Simulation summary

Within optB86b-vdW, 3R-tantalum(IV) selenide is found to have a magnetic moment of 0.0 Bohr magnetons per atom.